DFT results

BaGeP2Se8 (C2/m) / vdW-DF-cx / ΔHf: -0.39 eV atom⁻¹
TiNbO4 (I-4m2) / r²SCAN (remark: without LO-TO splitting) / highest Γ-point phonon frequency: 623 1/cm